* α-cristobalite SiO2(101) with 4.9 single silanols per nm², Cl atom (bonded to Hf; accepting an H bond from O; Cl-Hf 2.41 Å; one of 2 alike) of intact adsorbed HfCl4, coverage 0.61 per nm²: PBEsol ΔSCF on r²SCAN+rVV10 geometries (remark: its lab check passed, but had no case like this) Cl 2p3/2 core-level binding energy (CLBE, from the surface's pre-adsorption vacuum level, aligned to one measured peak) 204.41 eV
* clean amorphous InGaZnO₄ surface, Cl atom (bonded to In) of intact adsorbed InCl3, coverage 0.86 per nm²: PBEsol ΔSCF on r²SCAN+rVV10 geometries (remark: its lab check passed, but had no case like this; one small patch, and a learned potential made the glass) Cl 2p3/2 core-level binding energy (CLBE, from the surface's pre-adsorption vacuum level, aligned to one measured peak) 204.15 eV
* surface-hydroxylated m-HfO₂(1̄11) (2.3 OH_t and 2.3 OH_br per nm²), Cl atom (in C3H7Cl2Si; bonded to Si, and to Hf of the surface) of reacted Si(nPr)Cl3 (split into C3H7Cl2Si (on Hf and O) and Cl (on Hf)), coverage 0.76 per nm²: PBEsol ΔSCF on r²SCAN+rVV10 geometries (remark: its lab check passed, but had no case like this; other products may be lower) Cl 2p3/2 core-level binding energy (CLBE, from the surface's pre-adsorption vacuum level, aligned to one measured peak) 204.98 eV
* Ir(111), with a quarter layer of O in fcc hollows (2×2), Cl atom (bonded to Ir of the surface) of reacted HCl (split into Cl (on Ir) and H (on Ir)), coverage 0.98 per nm²: PBEsol ΔSCF on r²SCAN+rVV10 geometries (remark: other products may be lower) Cl 2p3/2 core-electron binding energy (CEBE) from EF on a scale anchored to one measured line 197.01 eV
* clean (110) surface of tungsten, Cl atom (bonded to Mo, and to 3 W of the surface; one of 2 alike) of intact adsorbed MoCl5, coverage 0.88 per nm²: RPBE ΔSCF on r²SCAN+rVV10 geometries (remark: its lab check passed, but had no case like this; may be in another magnetic state; at best metastable, as a reacted form is lower) Cl 2p3/2 core-electron binding energy (CEBE) from EF on a scale anchored to one measured line 199.56 eV
* clean (111) surface of copper, Cl atom (in ClMoO2; bonded to Mo) of the adsorbed product of the step MoO2Cl2 → MoO2Cl* + Cl*, coverage 1.14 per nm²: PBEsol ΔSCF on r²SCAN+rVV10 geometries (remark: its lab check passed, but had no case like this; the product may have lower forms) Cl 2p3/2 core-electron binding energy (CEBE) from EF on a scale anchored to one measured line 198.53 eV
* Mo(110) with half a monolayer of O adsorbed at three-fold hollows in a (2×1) pattern, Cl atom (in Cl4Ta; bonded to Ta, and to 2 Mo of the surface) of reacted TaCl5 (split into Cl4Ta (on Mo and O) and Cl (on Mo)), coverage 0.89 per nm²: RPBE ΔSCF on r²SCAN+rVV10 geometries (remark: its lab check passed, but had no case like this; other products may be lower) Cl 2p3/2 core-electron binding energy (CEBE) from EF on a scale anchored to one measured line 198.99 eV
* pristine (0001) facet of α-phase Al₂O₃, Cl atom (in Cl4Mo; bonded to Mo, and to Al of the surface; Cl-Mo 2.63 Å, Cl-surface Al 2.23 Å) of the adsorbed product of the step MoCl5 → MoCl4* + Cl*, coverage 0.73 per nm²: PBEsol ΔSCF on r²SCAN+rVV10 geometries (remark: its lab check passed, but had no case like this; the product may have lower forms) Cl 2p3/2 core-level binding energy (CLBE, from the surface's pre-adsorption vacuum level, aligned to one measured peak) 204.32 eV
* bare RuAl(110), Cl atom (in Cl2MoO2; bonded to Mo) of reacted MoO2Cl2 (split into Cl2MoO (on Al and Ru) and O (on Al and Ru)), coverage 1.00 per nm²: RPBE ΔSCF on r²SCAN+rVV10 geometries (remark: its lab check passed, but had no case like this; other products may be lower) Cl 2p3/2 core-electron binding energy (CEBE) from EF on a scale anchored to one measured line 198.22 eV
* Ru(0001) with a quarter monolayer of atomic oxygen adsorbed at hcp hollows in a (2×2) arrangement, Cl atom (bonded to Si, and to Ru of the surface; Cl-Si 2.39 Å, Cl-surface Ru 2.41 Å; one of 2 alike) of intact adsorbed Si2Cl6, coverage 0.99 per nm²: PBEsol ΔSCF on r²SCAN+rVV10 geometries (remark: its lab check passed, but had no case like this; at best metastable, as a reacted form is lower) Cl 2p3/2 core-electron binding energy (CEBE) from EF on a scale anchored to one measured line 198.36 eV
* clean TiN(100) surface, Cl atom (in Cl3Si; bonded to Si, and to Ti of the surface; one of 2 alike) of reacted SiCl4 (split into Cl3Si (on Ti) and Cl (on Ti)), coverage 0.86 per nm²: RPBE ΔSCF on r²SCAN+rVV10 geometries (remark: its lab check passed, but had no case like this; other products may be lower) Cl 2p3/2 core-electron binding energy (CEBE) from EF on a scale anchored to one measured line 199.71 eV
* β-Si₃N₄(0001) surface with 6.0 NH₂ and 6.0 NH groups per nm², Cl atom (in Cl2Si; bonded to Si; accepting 2 H bonds from N; one of 2 alike) of the adsorbed product of the step N-H* + N-SiCl3* → (N)2SiCl2* + HCl (earlier: SiCl4 binds at N-H and loses Cl as HCl), coverage 0.67 per nm²: HSE06 ΔSCF on r²SCAN+rVV10 geometries (remark: its lab check passed, but had no case like this; the product may have lower forms) Cl 2p3/2 core-level binding energy (CLBE, from the surface's pre-adsorption vacuum level, aligned to one measured peak) 203.55 eV